Computed values

Calculations on Pb2BiTaO6 (Amm2) (+2.4% biaxial strain in the (001) plane, other dimensions held) with HSE06@PBE yield a theoretical electronic band gap of 3.02 eV.
Experiment gives unstrained AlN (P63mc) an electronic permittivity of 4.6 and a refractive index of 2.15 (infrared). With PBE, we obtain for 2H-aluminum nitride (under uniaxial strain of -1.2% in the [0001] direction) a ⟨ε_∞⟩ of 4.509, a long-wavelength refractive index n_∞ averaged over polarisation directions of 2.123 and an optical anisotropy Δn (n_e − n_o) of 0.049.
With PBE, we obtain for TiZr2TaSi4 (Pmm2) (+2.4% uniaxial strain along [010]) a maximum distance from Si to its first-shell neighbors of 3.109 angstrom and an average Poisson strain of -1.026 %.
Experiment gives PdTe2 (CdI2 type, P-3m1) at ambient pressure a melting point of 740 °C, or 1013 K. With r2SCAN, we obtain for 1T-palladium ditelluride (at a pressure of 4 GPa) an electronic density of states near the Fermi level (within about 0.2 eV) of 0.453 states/eV per atom, a mean Fermi speed of 7.113 10⁵ m/s and a melting point of 1125 K.